Simulation summary

compound & system & method & remark & ETS relative to the gas-phase reactant [eV] \\
\hline
surface reaction BH3_ads → BH2_ads + H_ads on Mo(321) with 7.2 × 10¹⁴ cm⁻² of preadsorbed Br & slab cell with a surface area of 1.11 nm² & r2SCAN+rVV10//rev-vdW-DF2 & the same calculation in rev-vdW-DF2 missed its lab check on clean surfaces' barriers; any barrier to entering the layer is left out & -2.60 \\
HCOOH(ads) → COOH(ads) + H(ads) on Rh(211) at a CO precoverage of 9.4 nm⁻² & slab cell with a surface area of 1.07 nm² & RPBE//rev-vdW-DF2 & the barrier may be too high, as the path starts above the reactants' lowest state; any barrier to entering the layer is left out & 1.57 \\